Computed values

When Li2Hg2PSb in R3m (-1.5% uniaxial strain along [1-100]) is calculated with r2SCAN, the mean transverse strain is 0.449 %. We ran r2SCAN on Mg$_{2}$Cu$_{3}$S$_{4}$Te in R3m (-3% uniaxial strain along [0001]) and found that its mean transverse strain is 0.964 %. We ran r2SCAN on hcp ruthenium metal (+3% uniaxial strain along [0001]) and found that its mean transverse strain is -0.582 %. When Nb2MoCo in P4/mmm (+2.4% uniaxial strain along [001]) is calculated with r2SCAN, the mean transverse strain is -0.619 %. When LiNbO3-type ZnSnO3 in R3c (+4.5% uniaxial strain along [1-100]) is calculated with r2SCAN, the mean transverse strain is -1.424 %. We ran r²SCAN+rVV10 on Mo4STe7 in P3m1 (-2% uniaxial strain along [0001]) and found that its mean transverse strain is 0.158 %. When β-tellurium(VI) oxide (+0.8% uniaxial strain along [0001]) is calculated with r2SCAN, the mean transverse strain is -0.368 %. We ran PBEsol on Fe$_{2}$CuAl$_{3}$ in P4/mmm (+0.75% uniaxial strain along [110]) and found that its mean transverse strain is -0.173 %. We ran r2SCAN on ZrTe in P-6m2 (-1.5% uniaxial strain along [11-20]) and found that its mean transverse strain is 0.419 %. When EuAgSeF in P4/nmm (+3% uniaxial strain along [110]) is calculated with PBEsol, the mean transverse strain is -1.010 %. We ran r2SCAN on RbGeSbBr$_{6}$ in P312 (+2% uniaxial strain along [0001]) and found that its mean transverse strain is -0.484 %. When SnSTe in P63mc (+2% uniaxial strain along [1-100]) is calculated with r²SCAN+D3(BJ), the mean transverse strain is -0.689 %.